Calculated properties

1. PbAl₂S₄ (Cccm): Meep, on r2SCAN with the gap of HSE06 efficiency η of a metalens zone (λ = 532 nm) 66 %
2. La₂ZrTiO₄N₂ (P2₁): Meep, on r2SCAN with the gap of HSE06 efficiency η of a metalens zone (λ = 532 nm) 68 %
3. Pb₃Ti₄SnW₄O₂₄ (P1): Meep, on r2SCAN with the gap of HSE06 efficiency η of a metalens zone (λ = 532 nm) 68 %
4. SrLaTi2O5N (Pc): Meep, on r2SCAN with the gap of HSE06 efficiency η of a metalens zone (λ = 532 nm) 68 %
5. SrLaTiN₃ (P4/nmm): Meep, on r2SCAN with the gap of HSE06 efficiency η of a metalens zone (λ = 532 nm) 19 %
6. TiO2-OI (Pbca): Meep, on r2SCAN with the gap of HSE06 efficiency η of a metalens zone (λ = 532 nm) 67 %
7. TiSi₁₅C₁₆ (P3m1): Meep, on r2SCAN with the gap of HSE06 efficiency η of a metalens zone (λ = 532 nm) 72 %
8. SiSe₂ (I4̄2d): Meep, on r2SCAN with the gap of HSE06 efficiency η of a metalens zone (λ = 532 nm) 66 %